Computed values

Task: estimate the r2SCAN result for Ag3Pd3InSb (space group Imm2).
Answer: average distance between Pd and its 10 nearest neighbours 2.881 Å